DFT results

GGA-PBE gives HfZr2S6 [Immm] an E_f of -1.25 eV/atom.

GGA-PBE predicts that ZrSi4C5 [I-4] (remark: doubtful: it includes the strain energy of another functional's geometry) has an E_f of -0.11 eV/atom.

PET-MAD-S 1.6+D3(BJ) (machine-learned potential) predicts that Mo2S3Se [P-6m2] (ordered P-6m2 structure with 20% unlike-atom pairs) has an E_f of -0.99 eV/atom.

MACE-MPA-0 (machine-learned potential) predicts that Au2BiAlO4 [P-3m1] has an E_f of -1.21 eV/atom.